When SrV4O9 [P4/n] is calculated with r2SCAN+U, the Λ_50 (r2SCAN+U phonon BTE, 600 K) is 20.3 nm and the relative weight of four-phonon processes in the scattering of heat-conducting phonons at 600 K (r2SCAN+U Boltzmann transport) is 12.6 %.